Calculated properties

With ωB97X-D3(BJ), we obtain for gaseous MoCl2Br3 (name: tribromodichloromolybdenum) a minimum bond angle θ(Br–Mo–Cl) of 85 deg, a largest Br–Mo–Cl bond angle of 156 deg and a θ(Cl–Mo–Cl) of 102 deg.